Calculated properties

| Formula | Space group | System | Theory | Remark | Result |
|---|---|---|---|---|---|
| (11-1)-oriented KTb₂I₇ surface | C2/m, no. 12 | against: Si | band alignment (HSE06, as a correction to r2SCAN+rVV10) | about 0.8 eV more on a face of like energy; 4f levels left out | HSE06 conduction-band discontinuity ΔEC at the lowest-energy face with respect to silicon 1.12 eV |
| IrGe | Pnma, no. 62 | - | r2SCAN | - | elongation of the equilibrium crystal shape 1.13; flatness of the equilibrium crystal shape 1.12; fraction of the Wulff shape covered by the predominant {hkl} family 36 %; average surface energy of the equilibrium crystal shape 1.62 J m-2; formation energy ΔEf for a 5 nm crystallite -0.135 eV/atom; particle sphericity from the Wulff construction 0.93 |
| EuAl₃₅ON₃₅ | P3m1, no. 156 | - | r2SCAN | - | shear modulus of elasticity 122 GPa; Young's modulus E 305 GPa |
| MgZnSn₂As₄ | I-4, no. 82 | - | r2SCAN | - | volumetric mass density 4.92 g/cc; energy relative to competing phases 8 meV/atom; cohesive energy 2.98 eV/atom |